amorphous Al80Mg14Ta6 oxide / r2SCAN+rVV10 (remark: a learned potential made the glass; this method failed its lab check; its conductivities tend to be low) / thermal conductivity at 600 K from Allen-Feldman theory 1.66 W/m·K
melt-quenched amorphous Y-Zr-O (cation ratio Y:Zr = 50:50) / r2SCAN+rVV10 (remark: a learned potential made the glass; this method failed its lab check; its conductivities tend to be low) / thermal conductivity at 600 K from Allen-Feldman theory 1.12 W/m·K
a-Hf0.54Al0.46O0.708N0.708 / r2SCAN+rVV10 (remark: a learned potential made the glass; this method failed its lab check; its conductivities tend to be low) / thermal conductivity at 600 K from Allen-Feldman theory 0.972 W/m·K
melt-quenched amorphous Ti-Si-Ta-O (cation ratio Ti:Si:Ta = 57:29:14) / r2SCAN+rVV10 (remark: a learned potential made the glass; this method failed its lab check; its conductivities tend to be low) / thermal conductivity at 600 K from Allen-Feldman theory 1.08 W/m·K
amorphous Ta77La12Al11 oxide / r2SCAN+rVV10 (remark: a learned potential made the glass; this method failed its lab check; its conductivities tend to be low) / thermal conductivity at 100 K from Allen-Feldman theory 0.345 W/m·K / thermal conductivity at 150 K from Allen-Feldman theory 0.462 W/m·K / thermal conductivity at 200 K from Allen-Feldman theory 0.547 W/m·K / thermal conductivity at 250 K from Allen-Feldman theory 0.610 W/m·K / thermal conductivity at 400 K from Allen-Feldman theory 0.719 W/m·K / thermal conductivity at 500 K from Allen-Feldman theory 0.755 W/m·K
amorphous Hf72Ti28 oxide / r2SCAN+rVV10 (remark: a learned potential made the glass; this method failed its lab check; its conductivities tend to be low) / thermal conductivity at 600 K from Allen-Feldman theory 1.06 W/m·K
melt-quenched amorphous Ti-Bi-O (cation ratio Ti:Bi = 60:40) / r2SCAN+rVV10 (remark: a learned potential made the glass; this method failed its lab check; its conductivities tend to be low) / thermal conductivity at 600 K from Allen-Feldman theory 0.949 W/m·K
melt-quenched amorphous Y/La-doped HfO2 (10 cation % Y and 8 cation % La) / r2SCAN+rVV10 (remark: a learned potential made the glass; this method failed its lab check; its conductivities tend to be low) / thermal conductivity at 100 K from Allen-Feldman theory 0.416 W/m·K / thermal conductivity at 150 K from Allen-Feldman theory 0.571 W/m·K / thermal conductivity at 200 K from Allen-Feldman theory 0.688 W/m·K / thermal conductivity at 250 K from Allen-Feldman theory 0.773 W/m·K / thermal conductivity at 400 K from Allen-Feldman theory 0.909 W/m·K / thermal conductivity at 500 K from Allen-Feldman theory 0.950 W/m·K